ωB97X-D3(BJ) run on gaseous Te(OMe)⁻, singlet, anion of: methoxotellurium finished: distance between Te and O = 2.042 Å
ωB97X-D3(BJ) run on gaseous TeOBr⁺, singlet, cation of: bromooxotellurium finished: distance between Te and O = 1.746 Å, distance between Te and Br = 2.370 Å, Br–Te–O angle = 105 deg